DFT results

## monoclinic Ti5TaN6 in C2/m, dilute solid solution of tellurium
r2SCAN results
N-site substitutional solution enthalpy of Te: 7.73 eV
enthalpy of solution of Te substituting for N at the solubility limit: 8.19 eV
change in supercell volume on replacing one nitrogen atom with tellurium: 22.9 Å³